DFT results

We ran LAK on r²SCAN geometries on an In atom (bonded to 5 O; 3.89 Å from the defect) at interstitial H (charge -1; as H on metal; nearest metals Ga at 1.6 Å, Zn at 2.1 Å, Ga at 3.2 Å, Zn at 3.4 Å and In at 3.7 Å) in low-density a-InGaZnO₄ model with ρ = 4.75 g·cm⁻³ (remark: such values missed their lab check, which had only other elements; a learned potential made the glass; usually not the lowest form at this charge) and found that its quadrupole coupling C_Q of ¹¹⁵In is 284 MHz. When single Al atom on freestanding pristine monolayer MoTe₂ in the 1H phase (at the global minimum of the potential energy surface) is calculated with r²SCAN+rVV10, the distance from the sheet's mid-plane is 0.00 Å, the Bader charge of Al is 1.81 e, the Hirshfeld moment of Al is 0.00 μB, the net spin moment is 1 μB, the shortest Al-Mo distance is 2.53 Å and the shortest Al-Te distance is 2.60 Å. When the etch step (*Si)2(*SiH)SnF + HF(g) → (*Si)2SnF2 + *SiH2 (HF breaking the Sn-Si dimer bond; Sn in place of the reacting Si atom) on dimerized Si(100)-(2×1) with one terminal Si-H bond per dimer atom (periodic slab with a lateral area of 1.18 nm²) is calculated with r²SCAN+rVV10 (remark: not checked against measurements), the adsorption energy before reaction (negative if bound) is -0.64 eV and the reaction energy (from the separated reactants to the product) is -0.58 eV. When a Si atom (bonded to N and 3 C) of intact adsorbed SiMe3(NMe2) on uncovered (111) face of copper (adsorbate coverage of 1.14 per nm²) is calculated with r²SCAN ΔSCF on r²SCAN+rVV10 geometries (remark: not checked against measurements), the initial-state part of the Si 2p3/2 shift (relative to Si bonded to N and 3 C in gaseous SiMe3(NMe2), after adding the adsorbate-free surface's work function) is 1.68 eV. When a surface Ru atom (bonded to H and 9 Ru; level with the adsorbate-free surface's top heavy atom; one of 6 alike) beside reacted AsH3 (split into As (on Ru) and 3 × H (on Ru)) on uncovered (0001) face of ruthenium (adsorbate coverage of 0.99 per nm²) is calculated with r²SCAN+rVV10 (remark: other products may be lower), the bond length Ru-H is 1.93 Å, the shortest bond length Ru-Ru is 2.58 Å and the longest bond length Ru-Ru is 2.72 Å. When the reaction HN(CH3)2* → N(CH3)2* + H* on Rh(111) is calculated with rev-vdW-DF2 (remark: not checked against measurements), the reaction energy (each species adsorbed separately) is 0.12 eV. When H₃PO₄ attack on a GeH₂(OH)-TeGeH₃ cluster representing GeTe with Ge–Te bond rupture in aqueous medium (direct reaction in 1 M etchant without forming an adduct, 3 extra explicit solvent waters) is calculated with LC-ωPBE-D3(BJ)/SMD//B3LYP-D4 (remark: this method missed its lab check; the vibrations don't confirm a saddle), the Gibbs energy barrier at 25 °C (largest rise from the reactants or any minimum reached first) is 73.9 kJ/mol and the log10 of the Eyring rate per bond in s⁻¹ (25 °C, 1 mol/L of etchant) is -0.2. We ran r²SCAN with HSE06 band edges on rhodium on the zirconium site in polar orthorhombic ZrO₂ (optimal growth conditions for doping, Rh at -0.32 eV and Zr at -8.63 eV on a chemical-potential scale where the pure elements are 0) (remark: not checked against measurements) and found that its formation energy with Fermi level at valence band top (charge +3) is -0.68 eV, its formation energy with Fermi level at valence band top (charge +2) is -0.54 eV, its formation energy with Fermi level at valence band top (charge +1) is 0.25 eV, its formation energy with Fermi level at valence band top (charge 0) is 1.65 eV, its formation energy with Fermi level at valence band top (charge -1) is 3.76 eV and its formation energy with Fermi level at valence band top (charge -2) is 7.36 eV. When the reaction Al-O + HF → Al-F + H-O of one molecule with one Al-O bond in Al₂O₃ (amorphous) (breaking one 1.88 Å bond, chosen for its low saddle-point energy, between an attacked Al with 5 O ligands and a leaving O linking 3 Al at 94° and 131° to the bond) is calculated with r²SCAN+rVV10 (remark: this method missed its lab check on reaction energies; a learned potential made the glass; other bonds change too; the search is unsure in glasses with a metal), the reaction energy (from the free gas and the empty glass, negative if favourable) is -1.02 eV. We ran PBE0-D3(BJ)//ωB97X-D3(BJ) on the gas-phase ion-pair formation e⁻ + GaH2(OtBu) → GaH(OtBu)⁺ + H⁻ + e⁻ (remark: not checked against measurements) and found that its thermochemical threshold energy at 0 K is 9.31 eV. We ran r²SCAN+rVV10 on the etch step (*GeH)(*Si)2SiH + H2O(g) → (*GeH)(*Si)SiH(OH) + *SiH (H2O breaking the Si-Si back bond) on Si₀.₅Ge₀.₅(100)-(2×1):H (one H per dimer atom) (central Si, starting bonds to H/Si/Si/Ge = 1.49/2.35/2.36/2.46 Å, dissociation of the 2.36 Å bond, 1.22 nm² per cell) (remark: one random arrangement of the alloy) and found that its Si-O distance at the transition state (a bond that the reaction forms) is 1.84 Å, its Si-H distance at the transition state (a bond that the reaction forms) is 2.01 Å, its O-H distance at the transition state (a bond that the reaction breaks) is 1.08 Å, its Si-Si distance at the transition state (a bond that the reaction breaks) is 3.07 Å and its lower bound on the transition state's imaginary frequency is 293 cm-1. We ran HSE06 on r²SCAN geometries on an O atom (bonded to 4 Zn at 1.94 to 2.19 Å) in amorphous Ga-Zn oxide (Ga:Zn = 1:2) (defect-free, quenched sample 2) (remark: such values missed their lab check; a learned potential made the glass; the sign means little, as η is near 1) and found that its quadrupole coupling C_Q of ¹⁷O is 3.02 MHz.